Simulation summary

crystal	symmetry	case	functional	DOS within ~0.2 eV of EF [states/eV per atom]
Y2RuNi	Fm-3m	(110) surface, 4.7 Å film	HSE06	0.530